Computed values

Calculations on the dissociation of adsorbed HCHO into adsorbed CH₂ and adsorbed O on the Ru/Si-terminated (110) surface of CsCl-type RuSi with optB88-vdW//rev-vdW-DF2 (remark: the same calculation in rev-vdW-DF2 missed its lab check) yield an activation barrier from the adsorbed reactant of 0.98 eV and an energy of the transition state relative to the gas-phase reactant of -0.06 eV. Calculations on Ca-substituted ZnO in the layered hexagonal phase, kept flat, with Ca at 33.3% cation-site occupancy (stress-free, one quasi-random Zn32Ca16O48 cell) with DFT-PBEsol (remark: not checked against measurements) yield an energy relative to the wurtzite phase of 59.1 meV per formula unit. Calculations on Sc-doped wurtzite AlN with Sc on 25% of cation sites, filling adjacent (0001) planes one after another (stress-free, Al36Sc12N48 cell, single domain) with DFT-r2SCAN yield an elastic constant C11 of 334 GPa, an elastic constant C12 of 120 GPa, an elastic constant C13 of 117 GPa, an elastic constant C33 of 311 GPa and an elastic constant C44 of 67 GPa. With DFT-HSE06, we obtain for O on N's site in a stack of orthorhombic Hf0.5Zr0.5O2 between TiN(111) electrodes (3.5 Å inside the electrode from interface 1, at a site bonded to 6 Ti, 6.3×10¹³ per cm²) (remark: one site in one model; the oxide holds a little charge at the Fermi level; run without spin; only its sign was checked against measurements) a shift of the electron barrier (positive if the effective work function rises) of 0.00 eV. With RPBE//rev-vdW-DF2, we obtain for CN* on ScSi(010) (Sc/Si termination, cell with c < a < b) (remark: the same calculation in rev-vdW-DF2 missed its lab check; the program warned about an electronic state) a formation energy (against CH4(g), NH3(g) and H2(g)) of 1.57 eV. With r²SCAN+rVV10, we obtain for the reaction HCl(g) → HCl(surface, split or whole) on HCl/Ge(100) at a coverage of 1.6 HCl per nm², starting from the clean p(2×2) buckled-dimer surface (1.28 nm² cell) (remark: this method missed its lab check on metals) a mean reaction energy (from zero up to this coverage) of -1.97 eV and a mean reaction energy (from 0.8 per nm² up to this coverage) of -2.00 eV. Calculations on the reaction [C2H3O2]* + MoO2Br2 → Br* + [C2H3O2]MoO2Br* at a full inhibitor layer of acetic acid (bound by AcOH + OH* → C2H3O2* + H2O; 5.4 per nm²) on amorphous Al₂O₃ with 7.2 OH/nm² (1.11 nm² cell) with r²SCAN+rVV10 (remark: not checked against measurements; from a constrained structure, not a true saddle; one patch of a glass that a learned potential made; the reference layer relaxed to a lower form; the slab has a lower form) yield a transition-state energy (relative to the separated reactants) of 0.44 eV and an activation barrier (from the adsorbed state) of 1.39 eV. With r²SCAN+rVV10, we obtain for a free-standing (110) film of 8 cation layers cut from monoclinic (P21/c) HfO2 (bare) (remark: this method missed its lab check) a change from the bulk in the spacing between cation layers 1 and 2 (counted from the surface, mean of both faces) of -16.5 %, a change from the bulk in the spacing between cation layers 2 and 3 (counted from the surface, mean of both faces) of 7.3 %, a change from the bulk in the spacing between cation layers 3 and 4 (counted from the surface, mean of both faces) of -5.2 % and a change from the bulk in the spacing between cation layers 4 and 5 (counted from the surface, mean of both faces) of 2.9 %. With DFT-r2SCAN, we obtain for monoclinic (P21/c) Hf0.5Zr0.5O2 with Ti on 12.5% of the cation sites (clamped to the polar phase's (001) plane at +2% biaxial strain, in its own lowest orientation, one quasi-random Hf14Zr14Ti4O64 cell) (remark: not checked against measurements) a theoretical band gap (counting any defect levels) of 3.36 eV. With DFT-r2SCAN, we obtain for the iron-zinc pair (Feᵢ–Zn_Si) in elemental silicon (Si) (net spin 4 μB at charge 0 and 3 μB at charge -1) (remark: such values missed their lab check) an emission width at 0 K (electron capture at charge 0) of 0.09 eV and an emission width at 0 K (hole capture at charge -1) of 0.08 eV. With PBEsol ΔSCF on r²SCAN+rVV10 geometries, we obtain for a surface Mo atom (bonded to 2 O and 10 Mo, and to O of the adsorbate; 1.1 Å below the adsorbate-free surface's top heavy atom) beside intact adsorbed benzaldehyde on Mo(110), with half a layer of O in threefold hollows (2×1) (coverage 0.89 per nm²) (remark: its lab check passed, but had no case like this) a core-level Mo 3d5/2 binding energy (from the Fermi level, calibrated to one measured line) of 228.34 eV and a core-level Mo 3d5/2 binding-energy shift (relative to the substrate's own line) of 0.45 eV. Calculations on a 3-atom molybdenum cluster supported on β-Si₃N₄(101̄0) bearing 4.5 NH₂ and 4.5 NH per square nanometre (lowest heaped or upright form) with r²SCAN+rVV10 (remark: may include a change of the surface itself) yield a shortest Mo-Mo distance within the cluster of 2.16 Å, a shortest distance to a surface N atom of 2.27 Å, a net Bader charge on the cluster of 0.13 e, a net Hirshfeld spin moment on the cluster of 1.5 μB and an adhesion energy against the free cluster frozen in this shape (positive if bound) of 3.13 eV. Calculations on HfCl4 adsorbed on a full inhibitor layer of aniline (bound by aniline → C6H6N* + H*; 1.4 per nm²) on amorphous SiO₂ after drying, with exposed, strained Si and a free OH coverage of 1.4 per nm² (1.45 nm² cell) with r²SCAN+rVV10 (remark: not checked against measurements; one patch of a glass that a learned potential made; the slab has a lower form) yield a molecular adsorption energy (negative if bound) of -1.19 eV. With HSE06 on r²SCAN geometries, we obtain for an O atom (bonded to 1 Ga and 2 Zn; 3.02 Å from the defect) at interstitial H (charge -1; as H on metal; nearest metals Ga at 1.5 Å, Zn at 2.2 Å, Zn at 2.3 Å, Zn at 2.9 Å and Zn at 3.4 Å) in Ga-Zn-O in the amorphous phase (Ga:Zn at. ratio 1:2) (remark: such values missed their lab check; a learned potential made the glass; usually not the lowest form at this charge) a quadrupole coupling C_Q of ¹⁷O of -3.70 MHz. With rev-vdW-DF2, we obtain for BN on Rh(211) a shortest bond from adsorbate B to surface Rh of 2.14 Å, a shortest bond from adsorbate N to surface Rh of 1.98 Å and a B-N bond length within the adsorbate of 1.41 Å. Calculations on an unsupported 0.61-nm-thick nanosheet with (111) faces, made of cobalt disilicide (CoSi₂) (space group Fm3̄m, cubic) (6 atomic layers, both faces Si-terminated and cut 0.77 Å above the next Co layer, with 8.2 F atoms/nm² adsorbed in an ordered layer on the top face) with RPBE on rescaled r²SCAN geometries (remark: this method missed its lab check on elements' work functions; may not be converged in k-points) yield a work function (mean of the top and bottom faces) of 5.44 eV. Calculations on decomposition of adsorbed CH₃C(CH₂)NC(CH₃)N to adsorbed CH₃C(CH₂)N and adsorbed CH₃CN on the Cu(111) surface with RPBE//rev-vdW-DF2 (remark: not checked against measurements) yield a reaction energy (each species adsorbed separately) of 0.66 eV. Calculations on (Zn, Ti)-codoped w-GaN with Zn on 8.33% and Ti on 8.33% of cation sites ((0001) film at -2% biaxial strain, one quasi-random Ga40Zn4Ti4N48 cell) with r²SCAN+rVV10 yield a density of 6.090 g/cm³, an effective polar phonon frequency (perpendicular to c) of 568 cm-1 and an effective polar phonon frequency (along c) of 529 cm-1. With r²SCAN-D4/SMD//B3LYP-D4 with no outer waters and a literature proton hydration energy, we obtain for the aqueous half-reaction [Cu(C5H5N)(H2O)4]²⁺ + e⁻ ⇌ [Cu(C5H5N)(H2O)2]⁺ + 2 H2O (ligand, in any protonation state: pyridine) (remark: the same calculation in ωB97M-V/SMD missed its lab check; the method's mean absolute error on like measurements is 0.26 V) a standard reduction potential vs SHE of 0.45 V. Calculations on Si on Hf's site in HfSiO4 (space group I41/amd) (charge +1, spin 1/2, about C1 symmetry, nucleus: Hf with 8 O at 2.06 to 2.52 Å, 2.15 Å from the atom with the most spin) with PBEsol on HSE06 geometries (remark: a lower, rearranged state exists) yield a net spin on the atom (in its Voronoi cell) of -0.007 electrons. Calculations on the gas-phase dissociation SOF2⁺ → SOF + F⁺ with ωB97M-V//ωB97X-D3(BJ) (remark: not checked against measurements) yield a dissociation energy at 0 K of 9.27 eV. Calculations on (Mg, Ta)-codoped w-AlN with Mg on 16.7% and Ta on 8.33% of cation sites ((0001) film at +3% biaxial strain, one quasi-random Al36Mg8Ta4N48 cell, uniform polarization reversal through the layered hexagonal structure) with r²SCAN+rVV10 (remark: not checked against measurements) yield a switching barrier of 120.7 meV per formula unit, an energy of the reversed state relative to the start, with the dopants left in place of 6.1 meV per formula unit and a spontaneous polarization (half the charge switched along c) of 110.8 μC/cm². Calculations on layered hexagonal (held flat) Al0.75Sc0.25N with La on 12.5% of the cation sites (stress-free, one quasi-random Al30Sc12La6N48 cell) with r²SCAN+rVV10 yield a volume per cation site of 23.87 Å³ and a c/a ratio of 1.225. With r²SCAN+rVV10, we obtain for rs-AlN with 16.7 cation% Zn and 16.7 cation% Zr (stress-free, one quasi-random Al32Zn8Zr8N48 cell) a volume per cation site of 18.67 Å³. Calculations on an unsupported 0.67-nm-thick nanosheet with (111) faces, made of iridium (Ir) (space group Fm3̄m, cubic) (3 atomic layers, with 7.8 O atoms/nm² adsorbed in an ordered layer on the top face, 300 K, current along [1-21]) with PBEsol on rescaled r²SCAN geometries (remark: not checked against measurements; functionals differ widely on its moments) yield a ballistic conductance per width (Fermi level shifted by -0.2 eV) of 13.1 G₀/nm, a ballistic conductance per width (Fermi level shifted by -0.1 eV) of 13.1 G₀/nm, a ballistic conductance per width (Fermi level shifted by +0.1 eV) of 14.5 G₀/nm and a ballistic conductance per width (Fermi level shifted by +0.2 eV) of 12.1 G₀/nm. Calculations on HfO₂:Sr (3.12 cat%) in the monoclinic P21/c phase with compensating V_O on 1.56% of sites (clamped to the polar phase's (111) plane at -1% biaxial strain, in its own lowest orientation, one quasi-random Hf31SrO63 cell) with DFT-r2SCAN (remark: not checked against measurements; the monoclinic phase is strongly distorted) yield an energy relative to the polar Pca21 film of 19.9 meV per formula unit. With B3LYP-D4/C-PCM, we obtain for the second intermediate in the aqueous oxidation of the Si-H bond of SiH2F-H by H2O2 (3 further explicit waters, etchant at 1 mol/L, multistep oxidation; at this point: adduct) a Si-H distance (bond to the leaving group) of 1.489 Å, a Si-O distance (new bond) of 1.945 Å and an angle between the new bond and the bond to the leaving group of 81 degrees. Calculations on platinum diffusion via vacancies in titanium trialuminide (TiAl₃) (space group I4/mmm, tetragonal) (on Al's site, paired with a vacancy of Al) with RPBE on r²SCAN geometries (remark: not checked against measurements; the host rearranges differently round the pair and the lone vacancy) yield a solute-vacancy binding energy (positive if they attract) of 0.37 eV. With RPBE//rev-vdW-DF2, we obtain for the reaction HCl* → Cl* + H* on Al-terminated θ-CuAl2(001) precovered with 5.5 Cl per nm² (1.46 nm² cell) (remark: not checked against measurements; an adsorbed state may be short-lived) a reaction energy (each species adsorbed separately) of -0.58 eV. Calculations on a Ga atom (bonded to 5 O; 2.84 Å from the defect) at interstitial H (charge -1; as H on metal; nearest metals Ga at 1.6 Å, Ga at 2.0 Å, Ga at 2.7 Å, Ga at 2.8 Å and Ga at 3.2 Å) in amorphous Ga₂O₃ with HSE06 on r²SCAN geometries (remark: such values missed their lab check; a learned potential made the glass; usually not the lowest form at this charge) yield a quadrupole coupling C_Q of ⁷¹Ga of 17.7 MHz. Calculations on the close-packed A-step edge (square microfacet) on the (111) face of scandium trialuminide (Al₃Sc) (L12 structure, unreconstructed, one layer high, from the vicinal (223) surface with terraces 11.6 Å wide, second lowest-energy edge termination in PBEsol at midway chemical potentials, whose least coordinated atom is Al with 7 neighbours, with 0.33 fewer Sc atoms per period than the crystal and its terraces would have) with DFT-PBEsol (remark: such dipoles came out smaller than the few measured ones) yield a step dipole moment per period (positive if it lowers the work function) of 0.315 D. With r²SCAN+rVV10, we obtain for a short-circuited metal-ferroelectric-metal capacitor of P4mm PbTiO₃(001) with RuO₂-terminated SrRuO₃(001) as the metal (9 cation planes thick, ending in PbO, cubic perovskite SrRuO3 strained to fit the film, abrupt single-domain model, planes counted from the interface that the polarization points away from) (remark: not checked against measurements) a mean cation Bader charge in cation plane 1 of 1.45 e, a mean cation Bader charge in cation plane 2 of 2.32 e, a mean cation Bader charge in cation plane 3 of 1.44 e, a mean cation Bader charge in cation plane 4 of 2.33 e, a mean cation Bader charge in cation plane 5 of 1.44 e and a mean cation Bader charge in cation plane 6 of 2.33 e.